Computed values

With rVV10, we obtain for hafnium titanium niobium selenide (HfTiNbSe₆) (space group R3) a formation energy of -1.02 eV per atom.

With SG4, we obtain for W₅Ti₃ intermetallic (space group Pm) (remark: doubtful: it includes the strain energy of another functional's geometry) a formation energy of 0.06 eV per atom.

Calculations on TiMoRh₃Co₃ intermetallic (space group P4̄m2) with BLYP yield a formation energy of -0.26 eV per atom.

Calculations on PtAuAg₂ intermetallic (space group R3m) with AM05 (remark: doubtful: it includes the strain energy of another functional's geometry) yield a formation energy of -0.02 eV per atom.

With PBEsol, we obtain for KCd₂InTeSe₃ (space group Cm) a formation energy of -0.59 eV per atom.

With PBEsol, we obtain for SnPbSeTe (space group C2) a formation energy of -0.38 eV per atom.

Calculations on HfTi₃Ga₂ intermetallic (space group P3̄m1) with r2SCAN yield a formation energy of -0.44 eV per atom.

With WC, we obtain for scandium yttrium oxide (Sc₅YO₉) (space group P31m) (remark: doubtful: it includes the strain energy of another functional's geometry) a formation energy of -3.75 eV per atom.

Calculations on CaPdAs (space group P-6m2) with PBEsol+SOC (remark: doubtful: it includes the strain energy of another functional's geometry) yield a formation energy of -0.96 eV per atom.

Calculations on Y3IrZn2 (space group P4/mmm) with BLYP yield a formation energy of -0.68 eV per atom.

With RPA@r²SCAN, we obtain for titanium vanadium carbide (Ti₂VC₃) (space group P3̄m1) a formation energy of -0.78 eV per atom.

Calculations on TaNb₂AsBi₂ (space group Imm2) with rSCAN (remark: doubtful: it includes the strain energy of another functional's geometry) yield a formation energy of 0.05 eV per atom.

With r2SCAN, we obtain for titanium tin oxide (Ti₃SnO₈) (space group Immm) a formation energy of -2.93 eV per atom.

Calculations on calcium zirconium lead oxide (Ca₂ZrPbO₆) (space group R3) with MS-PBEl yield a formation energy of -2.47 eV per atom.

With PET-MAD-S 1.6 (machine-learned potential), we obtain for Be₂ZnSSe₂ (space group Cmc2₁) a formation energy of -0.99 eV per atom.

With r2SCAN, we obtain for Al₂AsSb (space group Pmn2₁) a formation energy of -0.40 eV per atom.